First-principles data

In3AsTe6 (space group P-1) by r2SCAN+rVV10 → density 5.89 g/cm^3, E_hull (compound itself excluded from the hull) 45 meV per atom, cohesive energy of the solid 2.88 eV per atom
MgB2O4 (space group C2/c) by r²SCAN → density 3.33 g/cm^3, E_hull (compound itself excluded from the hull) 34 meV per atom, cohesive energy of the solid 6.36 eV per atom
CaNbN2 (space group #166) by r²SCAN → density 5.53 g/cm^3, E_hull (compound itself excluded from the hull) 19 meV per atom, cohesive energy of the solid 5.90 eV per atom, density of states at the Fermi level 0.41 per eV per atom
Ho2MgTiO6 (space group #14) by r²SCAN → density 7.43 g/cm^3, E_hull (compound itself excluded from the hull) -4 meV per atom
LuNb2B4 (space group #71) by r²SCAN → density 8.59 g/cm^3, E_hull (compound itself excluded from the hull) 37 meV per atom, cohesive energy of the solid 6.78 eV per atom, density of states at the Fermi level 0.22 per eV per atom
BiAsTe3 (space group #11) by optB86b-vdW → density 6.76 g/cm^3, E_hull (compound itself excluded from the hull) 49 meV per atom
MnAl3 (space group #139) by r²SCAN → density 3.92 g/cm^3, E_hull (compound itself excluded from the hull) 4 meV per atom, cohesive energy of the solid 3.72 eV per atom, density of states at the Fermi level 0.40 per eV per atom; vs experiment: MnAl3 (phase not stated): density 3.896 g/cm³ (X-ray)
Zn2Sn2SbAs3 (space group #5) by r2SCAN+rVV10 → density 5.61 g/cm^3, E_hull (compound itself excluded from the hull) 14 meV per atom, cohesive energy of the solid 2.96 eV per atom
Ag2GaAlSe2S2 (space group #5) by r²SCAN → density 4.84 g/cm^3, E_hull (compound itself excluded from the hull) 25 meV per atom, cohesive energy of the solid 3.59 eV per atom
La2WN3 (space group #15) by r²SCAN → density 8.73 g/cm^3, E_hull (compound itself excluded from the hull) 64 meV per atom, cohesive energy of the solid 6.32 eV per atom, density of states at the Fermi level 0.40 per eV per atom
Pb2TeSe (space group R-3m) by r2SCAN+rVV10 → density 8.20 g/cm^3, E_hull (compound itself excluded from the hull) 8 meV per atom, cohesive energy of the solid 3.42 eV per atom
MnIrO4 (space group Cmmm) by r2SCAN+rVV10 → density 8.63 g/cm^3, E_hull (compound itself excluded from the hull) 38 meV per atom, cohesive energy of the solid 5.24 eV per atom, density of states at the Fermi level 0.27 per eV per atom